DFT results

| Crystal | Space group | Case | Method | Remark | Result | measured |
|---|---|---|---|---|---|---|
| NaCl-type ZrAs | - | - | DFT (LDA) | - | N(E) within ~0.4 eV of EF 0.484 states/eV per atom | - |
| Al2O3 | R-3 | neutral Al-site vacancy (V_Al) (site 1 of 3), 40-atom cell | DFT-r2SCAN | - | average outward displacement of the defect's nearest neighbors 0.134 angstrom; largest host-atom relaxation distance 0.137 angstrom | - |
| K4AgAuAs2 | C2/m | - | DFT-PBE | - | CBM effective mass 0.42 m_0 | - |
| WSSe | R3m | two-dimensional (2D) nanosheet, 1 layer | PBE+D3(BJ) | doubtful | EA 4.0 eV | - |
| Ni3PtGeSi3 | Pm | - | DFT-PBE | - | ρ_calc 8.167 g/cm3; average nearest-neighbour interatomic distance 2.344 angstrom; unit cell dimension a 5.325 angstrom; cell parameter along the b axis 3.460 angstrom; cell parameter along the c axis 5.826 angstrom; lattice angle β of the conventional cell 90.12 degrees | - |
| Nb6C5N | P-31m | - | SCAN | doubtful: it includes the strain energy of another functional's geometry | formation energy from the elements -0.7 eV atom⁻¹ | - |
| HfTi7Si8 | Pm | neutral Ti-site vacancy (V_Ti) (site 1 of 7), 32-atom cell, from the pure elements | PW91 | doubtful: it includes the strain energy of another functional's geometry | E_f 3.2 eV | - |
| Li6VCl8 | Fm-3m | neutral Cl-site vacancy (v_Cl) (5-fold site), 30-atom cell, from the pure elements | DFT (LDA) | - | E_f 4.4 eV | - |
| Bi2Sb2SeTe5 | - | neutral Bi-site vacancy (V_Bi) (next to 1 Se and 5 Te) in a sheet, 20-atom cell | DFT-PBE | doubtful | work function 5.2 eV | - |
| Ta2C | R-3m | (11-20) facet, 4.6 Å film | DFT-PBEsol | - | work function 3.8 eV | - |
| Ca2Au2Pb | P4/mbm | (100) surface, 11.7 Å film | DFT-PBE | doubtful | N(E) within ~0.2 eV of EF 0.489 states/eV per atom | - |
| Cu2WS2Se2 | Fmm2 | - | MACE-MPA-0+D3(BJ) (machine-learned potential) | - | formation energy from the elements -0.4 eV atom⁻¹ | - |
| zinc-blende CdTe | - | (110) facet, 9.2 Å film | HSE06@PBE | - | computed minimum direct energy gap 2.144 eV | bulk CdTe (cubic, F-43m): band gap 1.44 eV (direct) |
| FeB-type TiSi | Pnma | (001) facet, 9.9 Å film | LDA (VWN) | doubtful: it includes the strain energy of another functional's geometry | surface energy 2.9 J/m^2 | - |
| Ga4SeS3 | Cm | - | SevenNet-0+D3(BJ) (machine-learned potential) | - | modulus of rigidity (Hill average) 13.26 GPa; Hill-averaged Young's modulus 34.53 GPa; Hill-averaged Poisson ratio 0.302 | - |
| Cu2O | Pn-3m | (111) facet, 5.0 Å film | MACE-MPA-0 (machine-learned potential) | - | surface energy 0.8 J/m^2 | - |
| PdPtS2 | I4122 | - | PET-OMat-S (machine-learned potential) | - | bulk modulus B 102 GPa | - |
| NbAs | I41md | (100) facet, 5.2 Å film | DFT-PBE | - | surface energy 2.2 J/m^2 | - |
| HfZrTiS6 | R3 | two-dimensional (2D) nanosheet, 1 layer | r2SCAN+D3(BJ) | - | average nearest-neighbour interatomic distance 2.470 angstrom; out-of-plane distance between the outermost atoms 2.852 angstrom; unit cell dimension a 6.195 angstrom | - |
| HfZrSnGeO8 | Pm | - | DFT-PBEsol | - | cell volume per atom 12 Å³/atom | - |
| TaMn | Cmmm | - | DFT-PBE | - | net magnetization 0.3 μB/atom | - |
| FePd | R-3m | - | DFT-PBE | - | lowest optical phonon frequency at Γ (imaginary shown as negative) 111.1 cm^-1 | - |
| Y3C2I | P-3m1 | (11-20) facet, 5.6 Å film | HSEsol | - | ionization potential (IP) 3.2 eV | - |
| Ti2Al5 | R-3m | - | MACE-MPA-0 (machine-learned potential) | - | bulk modulus B 93 GPa | - |